Calculated properties

rhombohedral La$_2$Sc$_2$AlN$_5$ (R3m) by GGA-PBEsol -> atomic volume 13.1 Å³/atom
orthorhombic ordered Hf$_{0.5}$Zr$_{0.25}$Ti$_{0.25}$O$_2$ (Cmm2) by HSE -> atomic volume 12.0 Å³/atom
cubic CaLaAuIn (F$\bar{4}$3m) by AM05 -> atomic volume 26.5 Å³/atom
rhombohedral VFeF$_6$ (R$\bar{3}$) by HSE -> atomic volume 13.4 Å³/atom
monoclinic K$_2$Ag$_2$ZrSe$_4$ (C2/m) by r²SCAN -> atomic volume 25.6 Å³/atom
monoclinic ordered Zn$_{0.5}$Cd$_{1.5}$OS (C2) by GGA-PBEsol -> atomic volume 18.5 Å³/atom
SiGe7 (I-42m) by HSE -> atomic volume 22.6 Å³/atom
rhombohedral Rb$_4$SnP$_2$ (R$\bar{3}$m) by optB88-vdW -> atomic volume 41.0 Å³/atom
hexagonal CsNaTe (P$\bar{6}$m2) by GGA-PBEsol -> atomic volume 41.4 Å³/atom
cubic OsSi$_2$ (Fm$\bar{3}$m) by MACE-MPA-0 (machine-learned potential) -> atomic volume 15.2 Å³/atom
trigonal Cs$_3$H$_2$I (P$\bar{3}$m1) by MACE-MPA-0 (machine-learned potential) -> atomic volume 40.0 Å³/atom
rhombohedral Y$_2$AgC (R$\bar{3}$m) by HSE -> atomic volume 21.3 Å³/atom